Computed values

| Compound | Space group | System | Functional | Result |
|---|---|---|---|---|
| TiTa2Ge6 | - | (001) film, about 14 Å thick ({0001} on the underlying hexagonal axes), with Mo for the outermost Ta | r2SCAN meta-GGA | vacuum work function 4.5 eV |
| tetragonal antiperovskite Li2HOCl | - | - | DFT-LDA | orientationally averaged effective hole mass (harmonic average) 1.217 m_e; G_Hill 19.97 GPa; VRH Young's modulus 51.52 GPa; elastic stiffness coefficient c11 75.83 GPa; elastic stiffness coefficient c12 59.06 GPa |
| PdAgZnIn | F-43m | (110) slab, 9.0 Å thick film | HSE06 hybrid DFT | density of states within about 0.2 eV of the Fermi energy 0.303 states/eV per atom |
| full-Heusler MgPd2Sb | - | Bi_Sb, sublattice concentration 1/8 | HSE06 hybrid DFT | substitution energy 0.5 eV |